First-principles data

TiZrHf2N4 (C2/m), (010) surface plane, thickness t = 4.7 Å
functional: r2SCAN meta-GGA
DOS near E_F (about ±0.2 eV): 0.665 states/eV per atom

CrTa2 (I4/mmm), Ti_Cr defect, 1 out of 9
functional: HISS
DOS near E_F (about ±0.4 eV): 0.664 states/eV per atom

Al5AsTe4 (Immm)
functional: PET-OMAD-S (machine-learned potential)
B_0: 58 GPa

TiHfB4 (I-4m2), (100) surface plane, thickness t = 8.0 Å
functional: DFT (PBEsol)
WF: 4.7 eV

NiPt4Co (P4/mmm), (110) surface plane, thickness t = 5.7 Å
functional: AM05
DOS near E_F (about ±0.2 eV): 1.623 states/eV per atom
spin polarisation of the electronic states near the Fermi level: -29.29 %
maximum local spin moment: 2.034 μB

Zr8CN7 (P4/mmm), V_N (q = 0) defect (site 2 of 4), supercell of 32 atoms
functional: rMS-RPBEl
DOS near E_F (about ±0.4 eV): 0.329 states/eV per atom

Pd3Mg4 (R-3)
functional: HISS
remark: doubtful
DOS near E_F (about ±0.4 eV): 0.313 states/eV per atom

CuSr (P6_3/mmc), Pd_Cu defect (site 2 of 2), 1 out of 16
functional: r2SCAN meta-GGA
a-axis lattice constant: 4.289 Å
c-axis lattice parameter: 15.78 Å
⟨d_NN⟩ (dopant site, 3-fold coordination): 2.542 Å
volume change per atom: 0.689 %

TlHf2C (P6_3/mmc), (10-10) surface plane, thickness t = 14.3 Å
functional: HSE06 hybrid DFT
DOS near E_F (about ±0.2 eV): 0.370 states/eV per atom

Sn7Nb10 (P-31m), Nb_i (q = 0) defect, supercell of 34 atoms
functional: DFT (PBEsol)
DOS near E_F (about ±0.4 eV): 0.644 states/eV per atom

Ta2C (P-31m)
functional: PET-OMat-S (machine-learned potential)
enthalpy of formation: -0.6 eV atom⁻¹
experimental value: Ta2C (P-3m1): formation enthalpy -208.4 kJ/mol (298.15 K)

NiPt4Fe4 (I4/mmm), (100) surface plane, thickness t = 4.0 Å
functional: DFT (PBEsol)
total magnetic moment per atom: 1.6 μB per atom

Al2Ru3W (P4/mmm), (110) surface plane, thickness t = 8.5 Å
functional: r2SCAN+SOC
DOS near E_F (about ±0.2 eV): 0.571 states/eV per atom

BaCaZn2Ge2 (P-3m1), (11-20) surface, 8.7 Å film
functional: r2SCAN meta-GGA
E_vac − E_VBM: 3.2 eV

CuMgSb (Cmc2_1), Se_Sb defect, 1 out of 8
functional: r2SCAN+SOC
remark: doubtful: it includes the strain energy of another functional's geometry
substitutional energy: 0.0 eV

Cu6Au5Pt (Immm), (001) surface plane, thickness t = 5.9 Å
functional: HSE06 hybrid DFT
WF: 4.7 eV

InCuTe2 (I-42d), Ge_Cu defect, 1 out of 8
functional: optB88-vdW
remark: doubtful: it includes the strain energy of another functional's geometry
substitutional energy: 1.2 eV

Ta2Cd3ZnN6 (C2/m)
functional: r2SCAN meta-GGA
enthalpy of formation: -0.3 eV atom⁻¹

Ru2LaSiAs (I4mm), (100) surface plane, thickness t = 6.3 Å
functional: r2SCAN meta-GGA
DOS near E_F (about ±0.2 eV): 0.742 states/eV per atom

MoW4N5 (P-6m2), Bi_W defect (site 1 of 2), 1 out of 16
functional: DFT (PBEsol)
remark: doubtful
substitutional energy: 1.4 eV

MoTi3Si4 (Cmc2_1), B_i (q = 0) defect, supercell of 32 atoms
functional: HISS
DOS near E_F (about ±0.4 eV): 0.406 states/eV per atom

SnCsSbBr6 (P312), (11-20) surface plane, thickness t = 3.7 Å
functional: N12-SX
computed minimum direct energy gap: 3.006 eV

Ba2GeAs2 (P2_1/c), Se_As defect (site 2 of 2), 1 out of 16
functional: HSE06 hybrid DFT
remark: doubtful: it includes the strain energy of another functional's geometry
substitutional energy: -0.7 eV

ZrHf3C2Te2 (P3m1), V_Zr (q = 0) defect, 32-atom supercell, referenced to the pure elements
functional: PET-MAD-S 1.6 (machine-learned potential)
formation energy E_f: 3.7 eV